Compound & Symmetry & Case & experimental value & Method & Remark & Formation energy [eV per atom] \\
\hline
MoNBr & P-6m2, no. 187 & - & - & rVV10 & - & 0.1 \\
SrSnMoO6 & P312 & - & - & r2SCAN meta-GGA & - & -2.4 \\
Mg14ZnSb & P-6m2, no. 187 & - & - & DFT (PBEsol) & - & 0.0 \\
beta-magnesium arsenide & P-3m1, no. 164 & - & Mg3As2 (phase not stated): formation enthalpy -371.5 kJ/mol (298 K) & PET-OMAD-S (machine-learned potential) & - & -0.6 \\
MoSTe & R3m, no. 160 & - & - & PBE+D3(BJ) & - & -0.6 \\
SnVS4 & P-3m1, no. 164 & - & - & optB86b-vdW & doubtful: it includes the strain energy of another functional's geometry & -0.6 \\
Lu6ZnGeC2 & P4/mmm, no. 123 & - & - & revPBE & doubtful: it includes the strain energy of another functional's geometry & -0.5 \\
BiAs3Se3Te3 & - & ultrathin sheet & - & DFT (PBEsol) & - & -0.1 \\
FeCo & Imma, no. 74 & - & - & MACE-MPA-0 (machine-learned potential) & - & 0.0 \\
cubic perovskite lead metastannate & - & Pmmm initial structure & - & DFT-LDA & - & -1.7 \\
YLuO3 & P3m1 & - & - & revTPSS & - & -3.6 \\
Li2PbO2 & C2/c, no. 15 & - & - & DFT (PBE) & - & -1.4 \\
SiC (silicon carbide) & Imm2, no. 44 & - & SiC (cubic, beta, F-43m): formation enthalpy -65.3 kJ/mol (298.15 K) & PET-MAD-S 1.6 (machine-learned potential) & - & 0.4 \\
AgCuV2O6 & Cmcm, no. 63 & - & - & PBE+U & - & -1.6 \\
TiV2Sn & I4/mcm, no. 140 & - & - & DFT (PBE) & - & 0.1 \\
CdHg2Zn3O6 & Cm, no. 8 & - & - & PBE+D3 & - & -0.9 \\
ordered HfS0.25Se1.75 & P3m1, no. 156 & - & - & DFT (PBEsol) & doubtful: it includes the strain energy of another functional's geometry & -1.4 \\
ordered Sc0.5Al0.5N & I4_1/amd, no. 141 & - & - & DFT (PBE) & - & -1.4 \\
InBSb2 & P3m1, no. 156 & - & - & DFT (PBEsol) & - & 0.5 \\
SnZnS2 & P-6m2, no. 187 & - & - & DFT-LDA & - & -0.5 \\
Ta2Nb2CN3 & P-6m2, no. 187 & - & - & DFT (PBE) & - & -0.8 \\
Zr2Ni12GaSn11 & P-6m2 & - & - & DFT (PBE) & - & -0.3 \\
LuYIn2 & Fm-3m, no. 225 & - & - & MACE-MPA-0 (machine-learned potential) & - & -0.5 \\
AgGaSeS & I2_12_12_1, no. 24 & - & - & DFT (PBEsol) & - & -0.5 \\